DFT-r2SCAN predicts that Mo2Sr3N6 (Imm2) has a calculated min. direct gap of 1.73 eV.

DFT-r2SCAN gives NbBa2O3N (Cmcm) a calculated min. direct gap of 0.98 eV.

r2SCAN+U predicts that Al2NiO4 (P4122) has a calculated min. direct gap of 4.40 eV.

DFT-r2SCAN predicts that Ag3RuO4 (P4122) has a calculated min. direct gap of 0.71 eV.